Computed values

## CsSb(PO4)2 (P-3)
r2SCAN results
energy offset between the first and second valence bands: 0.00 eV

## rhenium fluoride ReF7 (P-1, no. 2)
r2SCAN+rVV10 results
energy offset between the first and second valence bands: 0.01 eV

## C12H10ClN3O4 (P-1, no. 2)
r2SCAN+rVV10 results
energy offset between the first and second valence bands: 0.38 eV

## HoErY2N4 (P2/m)
r2SCAN results
energy offset between the first and second valence bands: 0.00 eV

## GaNb2F11 (Ibam)
r2SCAN results
energy offset between the first and second valence bands: 0.03 eV

## tungsten molybdenum telluride WMo2Te6 (P3m1, no. 156)
r2SCAN+rVV10 results
energy offset between the first and second valence bands: 0.08 eV

## lithium silver indium chloride Li2AgInCl6 (R3, no. 146)
r2SCAN results
energy offset between the first and second valence bands: 0.00 eV

## calcium silver tin bromide CaAg2SnBr6 (R-3, no. 148)
r2SCAN+rVV10 results
energy offset between the first and second valence bands: 0.32 eV

## BaTiSi2O7 (C2, no. 5)
r2SCAN results
energy offset between the first and second valence bands: 0.11 eV

## CsCu2Sc3Te6 (C2/m)
r2SCAN+rVV10 results
energy offset between the first and second valence bands: 0.41 eV

## K3Ca2SbO6 (C2/m)
r2SCAN results
energy offset between the first and second valence bands: 0.04 eV

## C7H5Cl5OTi (P-1)
r2SCAN+rVV10 results
energy offset between the first and second valence bands: 0.04 eV

## AgBi2SbS5 (Cmc2_1, no. 36)
r2SCAN+rVV10 results
energy offset between the first and second valence bands: 0.10 eV

## magnesium chromium oxide MgCrO4 (C2/m, no. 12)
r2SCAN results
energy offset between the first and second valence bands: 0.01 eV

## CsKAgBr3 (P21/m)
r2SCAN+rVV10 results
energy offset between the first and second valence bands: 0.00 eV

## potassium barium protactinium oxide KBa2PaO5 (Immm, no. 71)
r2SCAN results
energy offset between the first and second valence bands: 0.26 eV